Simulation summary

| compound | space group | functional | result |
|---|---|---|---|
| Cd3Hg2Te5 | Imm2 | PBEsol | bulk modulus B0 41 GPa |
| Fe2PtNiN | P4/mmm | vdW-DF | electronic DOS in a window of about ±0.4 eV centered on the Fermi energy 0.815 states/eV per atom; spin polarization near the Fermi level -62.73 %; largest local magnetic moment (spin contribution) 2.701 Bohr magnetons |